Computed values

* monoclinic (P21/c) HfO2 with Ca on 3.12% of the cation sites, compensating vacancies on 1.56% of the O sites and uncompensated vacancies on 1.56% of the O sites, stress-free, one quasi-random Hf31CaO62 cell: r2SCAN+rVV10 (remark: not checked against measurements) shortest axis of the pseudocubic unit cell 5.099 Å, intermediate pseudocubic lattice parameter 5.184 Å, largest of the three pseudocubic cell lengths 5.268 Å